1. orthorhombic ScYBa2S5 (space group #36): r²SCAN + spin-orbit coupling valence-band spin splitting 0.00 meV, linear-in-k valence-band spin-splitting parameter 0.05 eV Å, spin-orbit-induced spin splitting in the conduction band 0.00 meV
2. monoclinic Na2CaP2S6·8H2O (space group #15): r²SCAN + spin-orbit coupling valence-band spin splitting 0.00 meV, linear-in-k valence-band spin-splitting parameter 0.00 eV Å, spin-orbit-induced spin splitting in the conduction band 0.00 meV, conduction-band spin-splitting coefficient α 0.00 eV Å
3. monoclinic Ca3Si2O7 (space group #14): r²SCAN + spin-orbit coupling valence-band spin splitting 0.00 meV, linear-in-k valence-band spin-splitting parameter 0.00 eV Å, spin-orbit-induced spin splitting in the conduction band 0.00 meV, conduction-band spin-splitting coefficient α 0.00 eV Å
4. trigonal Sn2Bi2S5 (space group #164): r²SCAN + spin-orbit coupling valence-band spin splitting 0.00 meV, linear-in-k valence-band spin-splitting parameter 0.00 eV Å, spin-orbit-induced spin splitting in the conduction band 0.00 meV, conduction-band spin-splitting coefficient α 0.00 eV Å